First-principles data

formula & symmetry & theory & shear modulus μ [GPa] & modulus of elasticity in tension [GPa] \\
\hline
RbSc$_3$In$_3$(NO$_2$)F$_{20}$ & Pm & DFT (r2SCAN) & 29 & 71 \\
Y5Sb3O14 & Pm & DFT (r2SCAN) & 81 & 203 \\
MnTi$_2$F$_9$ & P-3m1 & DFT (r2SCAN) & 37 & 97 \\
Li$_5$AsO & Ama2 & r2SCAN+rVV10 & 35 & 83 \\
HfV(BO$_3$)$_2$ & R-3 & r2SCAN+U & 81 & 209 \\
Ti$_7$Si & Im-3m & DFT (r2SCAN) & 45 & 119 \\
Mg2Nb3VN6 & P63/mcm & DFT (r2SCAN) & 182 & 439 \\
MgHfN2 & I41/amd & DFT (r2SCAN) & 158 & 377 \\